Computed values

Formula & Symmetry & Theory & Compression modulus [GPa] & experiment \\
\hline
BaMgAsF & P4/nmm & r2SCAN meta-GGA & 48 & - \\
Ca2Pd5P2 & P4/mmm & r2SCAN meta-GGA & 119 & - \\
Mg₄Pd₂AgAu & R3̄m, rhombohedral & r2SCAN meta-GGA & 92 & - \\
Pt₇InAs₂ & I4/mmm, tetragonal & r2SCAN meta-GGA & 198 & - \\
Cu(O₂)F & C222₁, orthorhombic & r²SCAN+rVV10 & 74 & - \\
Zr2TiNi3PdAs4 & Pm & r2SCAN meta-GGA & 140 & - \\
titanium orthosilicate & F4̄3m, cubic & r2SCAN meta-GGA & 121 & - \\
Mn2PdPt9 & P4/mmm & r2SCAN meta-GGA & 233 & - \\
La₃GaBr₃ & Pm3̄m, cubic & r²SCAN+rVV10 & 49 & - \\
KSb2Se4 & P-1 & r²SCAN+rVV10 & 21 & - \\
Ca3MgZn8 & R3m & r2SCAN meta-GGA & 57 & - \\
Zr₄CuN₂ & Cmcm, orthorhombic & r2SCAN meta-GGA & 180 & - \\
taaffeite (Mg₃BeAl₈O₁₆) & - & r2SCAN meta-GGA & 204 & - \\
Zn₂Sn₂SbP₃ & C2, monoclinic & r²SCAN+rVV10 & 68 & - \\
Zr4RuRh3 & P4/mmm & r2SCAN meta-GGA & 179 & - \\
Hg₃Se₂S & Cmc2₁, orthorhombic & r²SCAN+rVV10 & 55 & - \\
BaGdAuSe₃ & Cmcm, orthorhombic & r²SCAN+rVV10 & 52 & - \\
Zr₃BN & Cmcm, orthorhombic & r2SCAN meta-GGA & 175 & - \\
Y₂Ir₄CuSi₃ & P4̄m2, tetragonal & r2SCAN meta-GGA & 189 & - \\
La5AlSe4 & I4/m & r²SCAN+rVV10 & 66 & - \\
BaCa₅Mg₆ & Cmmm, orthorhombic & r2SCAN meta-GGA & 24 & - \\
Sr2La2CuTi3O12 & P4/mmm & r2SCAN meta-GGA & 135 & - \\
Y₂PtZn₁₆ & R3m, rhombohedral & r2SCAN meta-GGA & 100 & - \\
ordered ScMg₀.₅Zn₁.₅ & P3̄m1, trigonal & r2SCAN meta-GGA & 76 & - \\
Ni3C & R-3c & r2SCAN meta-GGA & 217 & - \\
TaIrS4 & Pmn21 & r²SCAN+rVV10 & 49 & - \\
antimony & Imm2, orthorhombic & r²SCAN+rVV10 & 24 & Sb (R-3m): bulk modulus = 38.3 GPa (measurement temperature between 1 and 300 K) \\
SmB2C2 & P4/mbm & r2SCAN meta-GGA & 183 & - \\
SrMgPt₂Al₂ & P3̄m1, trigonal & r2SCAN meta-GGA & 79 & - \\
Zr₃Ru & P4/mmm, tetragonal & r2SCAN meta-GGA & 123 & - \\
Dy₅(BO₃)₂F₉ & C2/c, monoclinic & r2SCAN meta-GGA & 133 & - \\
LiCa₂SiN₃ & P2₁/c, monoclinic & r2SCAN meta-GGA & 79 & - \\